Computed values

Crystal; Case; Method; Result
an isolated pair of neutral V and Os atoms; lowest electronic state found; scalar-relativistic r²SCAN; "highest occupied one-electron energy level at an internuclear separation of 0.7 Å -3.42 eV; highest occupied one-electron energy level at an internuclear separation of 0.8 Å -3.09 eV; highest occupied one-electron energy level at an internuclear separation of 0.9 Å -3.12 eV; highest occupied one-electron energy level at an internuclear separation of 1 Å -3.20 eV; highest occupied one-electron energy level at an internuclear separation of 1.1 Å -3.22 eV; highest occupied one-electron energy level at an internuclear separation of 1.2 Å -3.17 eV"
neutral S atom interacting with a neutral Pb atom in vacuum; energetically most favorable electronic state identified; scalar-relativistic r²SCAN; highest occupied one-electron energy level at an internuclear separation of 2.2 Å -6.47 eV